| crystal | symmetry | system | theory | remark | surface formation energy [J m⁻²] |
|---|---|---|---|---|---|
| rhombohedral MoBaO3 | #166 | (10-11) surface | r2SCAN meta-GGA | - | 1.21 |
| orthorhombic Co2KTe2 | #63 | (11-2) surface | r2SCAN meta-GGA | - | 0.21 |
| rhombohedral Ni4Sb3Te2 | #166 | (0001) surface, ISPIN = 1 | r2SCAN meta-GGA | - | 0.07 |
| Ni2Cu | P-3m1 | (0001) surface | r2SCAN meta-GGA | - | 1.81 |
| trigonal Co2Si3 | #164 | (11-20) surface, ISPIN = 1 | r2SCAN meta-GGA | - | 1.37 |
| Sr2Pb2MnFeTaWO12 | Cc | (010) surface | r2SCAN meta-GGA | - | 1.34 |
| tetragonal AuCu2AsS4 | #121 | (103) surface | r²SCAN+rVV10 | perhaps lowered by a distortion | 0.46 |
| cubic K2FrAs | #225 | (331) surface | r2SCAN meta-GGA | perhaps lowered by a distortion | 0.21 |
| Ba3Sn4Ge2 | Pnma | (001) surface | r2SCAN meta-GGA | - | 0.40 |
| cubic TlRuV6 | #200 | (210) surface | r2SCAN meta-GGA | - | 2.37 |
| PdS2O7 | P-4n2 | (001) surface | r²SCAN+rVV10 | may be polar | 0.28 |
| Nb2MnFe3 | P63/mmc | (0001) surface | r2SCAN meta-GGA | - | 2.55 |